At the ωB97M-V//r2SCAN+rVV10 level, EtSH adsorbed on α-quartz SiO2(0001) with 9.7 geminal silanols per nm² (0.70 intact molecules per nm²) (remark: the same calculation in r2SCAN+rVV10 missed its lab check) shows an adsorption energy (negative if bound) of -0.39 eV.
At the rev-vdW-DF2//r2SCAN+rVV10 level, HF/Si(111):CH3, with each top-layer Si bonded to a single CH3 (0.87 intact molecules per nm²) (remark: not checked against measurements) shows an adsorption energy (negative if bound) of -0.12 eV.